DFT results

[r2SCAN+rVV10] Cs2KLuCl6 (Fm-3m, No. 225): modulus of rigidity = 10 GPa, tensile modulus = 26 GPa
[r2SCAN] fcc scandium dihydride: modulus of rigidity = 73 GPa, tensile modulus = 177 GPa
[r2SCAN] BaPtAl3 (I4mm, No. 107): modulus of rigidity = 36 GPa, tensile modulus = 94 GPa
[r2SCAN+rVV10] AgCu2TaS4 (P-42m): modulus of rigidity = 20 GPa, tensile modulus = 51 GPa
[r2SCAN] Li2MgSiS4 (Pmn21, No. 31): modulus of rigidity = 19 GPa, tensile modulus = 51 GPa
[r2SCAN] LuPt2Si (Pnma): modulus of rigidity = 65 GPa, tensile modulus = 172 GPa